Task: estimate the vdW-DF-cx result for Si on the Co site (Si_{Co}) in Ta2Co [I4/mcm, No. 140] (1 out of 8) (remark: doubtful: it includes the strain energy of another functional's geometry).
Answer: substitution energy E_sub -0.8 eV

Q: What does SevenNet-0 (machine-learned potential) give for Sc on the Hf site (Sc_{Hf}) (site 4 of 4) in Hf7TiC8 [C2/m, No. 12] (1 out of 14)?
A: The substitution energy E_sub is 0.9 eV.

Q: What does DFT-HSE06 give for Cd on the Zn site (Cd_{Zn}) in LaZnIn [P63mc, No. 186] (1 out of 8)?
A: The substitution energy E_sub is 0.0 eV.

Task: estimate the rev-vdW-DF2 result for Sb on the Te site (Sb_{Te}) (site 5 of 5) in Sn4Ge2STe5 [P3m1, No. 156] (1 out of 20) (remark: doubtful: it includes the strain energy of another functional's geometry).
Answer: substitution energy E_sub 0.7 eV

Q: What does DFT-PBEsol give for Al on the Co site (Al_{Co}) (next to 8 Co and 4 Ti) in Ti2RhCo5 [I4/mmm, No. 139] (1 out of 20)?
A: The substitution energy E_sub is -1.1 eV.

Task: estimate the PET-OMat-S (machine-learned potential) result for In on the Al site (In_{Al}) (4-fold site) in Ca2Al2O5 (dicalcium aluminate) [Fmmm, No. 69] (1 out of 8).
Answer: substitution energy E_sub 4.4 eV

Task: estimate the DFT-HSE06 result for Lu on the Sn site (Lu_{Sn}) in stannite Cu2HgSnTe4 (1 out of 4).
Answer: substitution energy E_sub -1.7 eV

Q: What does DFT-PBEsol give for Y on the Sc site (Y_{Sc}) (site 2 of 2) in ScInGaN3 [P3m1, No. 156] (1 out of 6)?
A: The substitution energy E_sub is 0.7 eV.

Q: What does SevenNet-0 (machine-learned potential) give for O substituting for N (site 2 of 2) in MgCN2 [Pnma] (1 in 16)?
A: The substitution energy E_sub is -2.2 eV.

Q: What does DFT-r2SCAN give for Br on the Te site (Br_{Te}) in Ba2AuTe2F2 [P-4m2, No. 115] (1 out of 8)?
A: The substitution energy E_sub is -1.9 eV.

Task: estimate the N12 result for Pb on the In site (Pb_{In}) in Mg2AuIn [P4/mmm, No. 123] (1 out of 8) (remark: doubtful: it includes the strain energy of another functional's geometry).
Answer: substitution energy E_sub 0.4 eV

Q: What does DFT-r2SCAN give for Sn on the In site (Sn_{In}) in Co4InSe8 [F-43m, No. 216] (1 out of 4)?
A: The substitution energy E_sub is 0.4 eV.

Task: estimate the optB88-vdW result for Sr on the In site (Sr_{In}) (3-fold site) in In3Se4 [R-3m, No. 166] (1 out of 12) (remark: doubtful).
Answer: substitution energy E_sub -2.7 eV

Q: What does DFT-PBEsol give for In on the Sn site (In_{Sn}) (site 2 of 2) in MgSn3 [I4/mmm, No. 139] (1 out of 24)?
A: The substitution energy E_sub is -0.1 eV.

Q: What does SevenNet-l3i5 (machine-learned potential) give for S on the O site (S_{O}) in PNO [Cc, No. 9] (1 out of 12)?
A: The substitution energy E_sub is 3.5 eV.

Q: What does DFT-PBEsol give for Ga on the Pb site (Ga_{Pb}) (8-fold site) in PbZrO3 (lead zirconium oxide) [Pbam, No. 55] (1 out of 8)?
A: The substitution energy E_sub is 0.9 eV.

Task: estimate the r2SCAN+D3(BJ) result for In on the Ge site (In_{Ge}) in Ag2GeSiTe4 [Fmm2, No. 42] (1 out of 4).
Answer: substitution energy E_sub -0.8 eV

Q: What does DFT-HSE06 give for Ir on the Co site (Ir_{Co}) in ZrCoNiSn [F-43m, No. 216] (1 out of 8)?
A: The substitution energy E_sub is -1.4 eV.

Task: estimate the DFT-PBEsol result for Ti on the Hf site (Ti_{Hf}) in Hf2TaNbGe2 [Immm, No. 71] (1 out of 10).
Answer: substitution energy E_sub 0.4 eV

Task: estimate the SCAN+rVV10 result for Sb on the W site (Sb_{W}) (site 2 of 3) in TaW3N4 [Pmm2, No. 25] (1 out of 12) (remark: doubtful: it includes the strain energy of another functional's geometry).
Answer: substitution energy E_sub 3.2 eV

Q: What does PET-OMAD-S (machine-learned potential) give for Cl on the Se site (Cl_{Se}) (next to 1 In and 3 Sn) in In3Sn3Se8 [R-3m, No. 166] (1 out of 16)?
A: The substitution energy E_sub is -1.1 eV.

Task: estimate the HSE06+D3(BJ) result for S on the Te site (S_{Te}) (site 1 of 2) in TiTe2 (titanium ditelluride) [P63mc, No. 186] (1 out of 16).
Answer: substitution energy E_sub -1.0 eV

Task: estimate the DFT-PBEsol result for C on the N site (C_{N}) (next to 4 Ga) in Ga4AlN5 [Imm2, No. 44] (1 out of 25).
Answer: substitution energy E_sub 3.7 eV

Q: What does PET-MAD-S 1.6 (machine-learned potential) give for Al on the In site (Al_{In}) (next to 2 Ir) in BaIrIn4 [Pmma, No. 51] (1 out of 16)?
A: The substitution energy E_sub is -0.5 eV.

Task: estimate the TM result for Bi substituting for Te in BeTe [R-3m] (1 in 26) (remark: doubtful: it includes the strain energy of another functional's geometry).
Answer: substitution energy E_sub 1.9 eV

Task: estimate the r2SCAN+rVV10 result for S substituting for Br (site 1 of 3) in ZrIBr2 [Amm2] (1 in 16).
Answer: substitution energy E_sub 0.0 eV

Q: What does DFT (LDA) give for P on the As site (P_{As}) in chalcopyrite cadmium germanium arsenide [I-42d, No. 122] (1 out of 16) (remark: doubtful: it includes the strain energy of another functional's geometry)?
A: The substitution energy E_sub is 0.0 eV.

Task: estimate the DFT-HSE06 result for Te substituting for S (next to 2 Ca and 4 Ge) in Ca3GeS4 [Pmm2] (1 in 16) (remark: doubtful: it includes the strain energy of another functional's geometry).
Answer: substitution energy E_sub 0.8 eV

Task: estimate the DFT (LDA) result for Sn on the In site (Sn_{In}) (4-fold site) in In2Te3 (diindium tritelluride) [P1, No. 1] (1 out of 14) (remark: doubtful: it includes the strain energy of another functional's geometry).
Answer: substitution energy E_sub 0.2 eV

Task: estimate the DFT-r2SCAN result for Pt on the Co site (Pt_{Co}) (4-fold site) in Hf2Co12Si7 [P-6, No. 174] (1 out of 24).
Answer: substitution energy E_sub -0.3 eV

Q: What does SevenNet-l3i5 (machine-learned potential) give for Pt on the Zn site (Pt_{Zn}) in ZnTe (zinc telluride) [P6422, No. 181] (1 out of 12)?
A: The substitution energy E_sub is 0.8 eV.

Q: What does DFT-r2SCAN give for Nb on the Ta site (Nb_{Ta}) (next to 3 Mo and 11 Ta) in Ta6Mo [R-3m, No. 166] (1 out of 24)?
A: The substitution energy E_sub is 0.1 eV.